Q: What does r2SCAN meta-GGA give for the Nᵢ-B_Ga associate in wurtzite gallium nitride (P6₃mc) (charge +1, Cs symmetry, atom: the defect's B, with 4 N as neighbours)?
A: The largest eigenvalue of the on-site force-constant matrix (all other atoms held fixed) is 20.1 eV/Å², the intermediate principal value of the onsite force-constant tensor Φ_ii (all other atoms clamped) is 18.6 eV/Å² and the smallest eigenvalue of the on-site force-constant matrix with all other atoms held fixed is 16.3 eV/Å².

Q: What does r2SCAN meta-GGA give for Li on Zn's site in zinc-blende ZnSe (F-43m) (charge -1, Td symmetry, atom: the defect's Li, with 4 Se as neighbours)?
A: The largest eigenvalue of the on-site force-constant matrix (all other atoms held fixed) is 3.63 eV/Å², the intermediate principal value of the onsite force-constant tensor Φ_ii (all other atoms clamped) is 3.53 eV/Å² and the smallest eigenvalue of the on-site force-constant matrix with all other atoms held fixed is 3.51 eV/Å².